Calculated properties

| compound | theory | remark | result |
|---|---|---|---|
| P4/nmm InBi(001) deposited on Pmc2_1 AlGaN2(010) [wurtzite (10-10)] | r²SCAN+rVV10 | this method failed a lab check: work of separation | work of separation 0.733 J/m² |
| P-4m2 InGaP2(100) [zincblende (110)] deposited on P4mm BaTiO3(110) | r²SCAN+rVV10 | - | work of separation 1.20 J/m²; shortest distance across 1.97 Å; interface dipole 2.02 eV |
| Fd-3m Ge(100) deposited on F-43m GaSb(100) | r²SCAN+rVV10 | - | work of separation 1.37 J/m²; shortest distance across 2.42 Å; interface dipole 0.426 eV |
| Im-3m Cr(110) deposited on Fm-3m Cu(110) | r²SCAN+rVV10 | - | work of separation 3.65 J/m²; shortest distance across 2.39 Å; contact potential 0.325 eV |
| P2_1/c MoO2(10-1) deposited on F-43m AlSb(110) | r²SCAN+rVV10 | this method failed a lab check: work of separation | work of separation 1.27 J/m² |
| Fm-3m Pb(100) deposited on I4/mcm Zr2Si(101), fit 2 | r²SCAN+rVV10 | - | work of separation 2.11 J/m²; shortest distance across 2.80 Å; contact potential 0.533 eV |
| Pbcm PbO(100) on Fd-3m Si(110) | r²SCAN+rVV10 | - | work of separation 0.337 J/m²; shortest distance across 3.11 Å; interface dipole -1.00 eV |
| Pm-3m CsPbCl3(100) deposited on Fm-3m Ar(100) | r²SCAN+rVV10 | - | work of separation 0.0976 J/m²; shortest distance across 3.83 Å; interface dipole 0.0140 eV |
| Na(110) coating on LaScO3(100) | r²SCAN+rVV10 | this method failed a lab check: a work of adhesion's change between two substrates | work of separation 0.710 J/m²; work of adhesion (at most twice the metal's surface energy) 0.526 J/m²; contact angle 0 degrees |
| P-4m2 HgCdTe2(100) [zincblende (110)] deposited on Pa-3 SrN2O6(110) | r²SCAN+rVV10 | - | work of separation 0.285 J/m²; shortest distance across 2.39 Å; interface dipole -0.108 eV |
| I4/mmm Pt2Si(112) on F-43m SiGe(110), fit 2 | r²SCAN+rVV10 | this method failed a lab check: work of separation | work of separation 2.39 J/m² |
| Pm-3m LaCd(100) on I4/mmm NbGa3(001) | r²SCAN+rVV10 | - | work of separation 3.01 J/m²; shortest distance across 3.08 Å; contact potential -1.70 eV |
| Cmcm MgTi2O5(023) deposited on Cmcm Ta3N5(023) | r²SCAN+rVV10 | - | work of separation 2.48 J/m²; shortest distance across 1.95 Å; interface dipole -0.704 eV |
| Pnma CaTiO3(010) deposited on Fm-3m CaO(100) | r²SCAN+rVV10 | - | work of separation 1.02 J/m²; shortest distance across 1.97 Å; interface dipole 2.30 eV |
| C2/m HgCdO2(11-1) deposited on P4_2/mnm TiO2(100) | r²SCAN+rVV10 | - | work of separation 0.793 J/m²; shortest distance across 1.84 Å; interface dipole -1.59 eV |
| F-43m BeTe(110) on Cmc21 HfGeTe4(010) | r²SCAN+rVV10 | - | work of separation 0.287 J/m²; shortest distance across 2.78 Å; interface dipole 0.566 eV |
| P63/mcm Zr5Al3C(10-10) on P63mc MoN(10-10) | r²SCAN+rVV10 | - | work of separation 3.70 J/m²; shortest distance across 1.82 Å; contact potential 0.219 eV |
| Fm-3m SrO(100) deposited on Pmc2_1 AlInN2(110) [wurtzite (10-10)], fit 2 | r²SCAN+rVV10 | - | work of separation 1.27 J/m²; shortest distance across 1.82 Å; interface dipole -2.43 eV |
| Fm-3m Al(100) on Fm-3m HfB12(100) | r²SCAN+rVV10 | - | work of separation 2.74 J/m²; shortest distance across 2.11 Å; contact potential -0.260 eV |
| P6_3/mmc K3As(10-10) deposited on P6_3/mmc WSe2(0001), fit 2 | r²SCAN+rVV10 | - | work of separation 0.306 J/m²; shortest distance across 3.16 Å; interface dipole -1.89 eV |
| Im-3m V(110) deposited on I-42d CuInSe2(110) | r²SCAN+rVV10 | this method failed a lab check: work of separation | work of separation 2.75 J/m² |
| Fd-3m Lu2Ti2O7(110) deposited on Fm-3m HfO2(110) | r²SCAN+rVV10 | - | work of separation 2.12 J/m²; shortest distance across 1.88 Å; interface dipole -0.250 eV |
| P4/mbm Mo3B2(100) deposited on Pnma Mg2SiO4(100) | r²SCAN+rVV10 | this method failed a lab check: work of separation | work of separation 2.04 J/m² |
| P6_3/mmc Ti3Al(0001) deposited on Im-3m W(110) | r²SCAN+rVV10 | - | work of separation 5.68 J/m²; shortest distance across 2.62 Å; contact potential -0.596 eV |